1. cubic Cu4AuHf (F-43m): r2SCAN meta-GGA lattice constant a 6.886 Å, density 12.81 g/cm³, mean distance to the nearest neighbour 2.573 Å, mean distance from Au to its 16 nearest neighbours 2.886 Å
2. monoclinic Tl3Cs2Br5 (C2/m), In_Tl (6-fold site), substitution level 1/9: r2SCAN meta-GGA lattice constant a 17.52 Å, lattice constant b 4.780 Å, lattice constant c 12.45 Å, mean distance from the doped site to its 6 nearest neighbours 3.358 Å, change in volume per atom -0.157 %
3. Sn2Ge2S3Se5, nanosheet: r2SCAN meta-GGA (remark: doubtful) electron affinity 5.70 eV
4. monoclinic Si3GeC4 (Cm): r2SCAN meta-GGA energy of mixing from SiC and GeC in the P63mc structure 10.31 meV/atom
5. (1 0 0) tetragonal ZrNiGeAs surface (P4/nmm), film thickness 5.6 Å: GGA-PBEsol work function 4.47 eV
6. rhombohedral NbTi3C2N2 (R3m), S_C (next to 6 Ti), substitution level 1/8: GGA-PBEsol density of states within about 0.4 eV of the Fermi level 0.358 states/eV per atom
7. (1 0 0) tetragonal TaHfSi surface (P4/nmm), film thickness 11.3 Å: rev-vdW-DF2 (remark: doubtful: it includes the strain energy of another functional's geometry) surface energy 2.68 J/m2
8. YZr5N6 (C2/m), (010) surface, 9.7 Å film: r2SCAN meta-GGA surface energy 2.98 J/m2